First-principles data

With MACE-MPA-0 (machine-learned potential), we obtain for Ta5Nb in P4/mmm a C44 of 26.93 GPa, a Voigt-Reuss-Hill Poisson ratio ν_VRH of 0.427, a speed of sound (longitudinal, polycrystalline) of 3.929 km s⁻¹, an isotropic aggregate VS of 1.405 km s⁻¹ and a ΘD (elastic) of 180.3 K.